Simulation summary

Cl-passivated Si(111) (one Cl per top-layer Si), recoil ejection of SiCl from the surface, kick 50° from the outward normal at a random open azimuth to the group SiCl as a whole, which has 3 Si-Si bonds to the surface and whose Si lies 2.06 Å below the highest atom, 1.15 nm² cell at 0 K by r2SCAN+rVV10 on r2SCAN geometries (remark: the same calculation in r2SCAN missed its lab check on differences between elements' cohesive energies) => frozen-atom removal energy (to take neutral SiCl far away with every atom frozen) 6.44 eV